DFT results

orthorhombic SmAsS [Pnma] / GGA-PBEsol / Hubbard-I promotion energy of an f electron into empty conduction states: 6.5 eV